{"formula": "Al₃CuIr₂Hf₃(101̄0)", "sg": "P6̄2m", "case": "t_film = 12.4 Å", "xc": "PBEsol", "calculated bandgap [eV]": 0.0}
{"formula": "TiHf₃S₂Se₆", "sg": "C2/m", "case": "isolated sheet, 1L", "xc": "LDA", "calculated bandgap [eV]": 0.2}
{"formula": "Mg5TiIr6", "sg": "Immm", "case": "(001) surface, 6.5 Å film", "xc": "r²SCAN+D3(BJ)", "calculated bandgap [eV]": 0.0}
{"formula": "HgAgNb₃", "sg": "Fmm2", "xc": "HISS", "calculated bandgap [eV]": 0.0}
{"formula": "SnCdAgCuSe₄", "sg": "C2", "xc": "LDA", "calculated bandgap [eV]": 0.0}
{"formula": "CsK3V4N8", "sg": "P-4m2", "xc": "r2SCAN", "calculated bandgap [eV]": 0.8}
{"formula": "L12 AlCu₃", "xc": "LDA", "calculated bandgap [eV]": 0.0}
{"formula": "MgCo4Ge6", "sg": "I-42m", "case": "(001) surface, 12.9 Å film", "xc": "r2SCAN", "calculated bandgap [eV]": 0.0}